compound, case, method, E_surf [J m⁻²]
rhombohedral copper scandium oxide, (01-12) face, DFT (r2SCAN), 0.86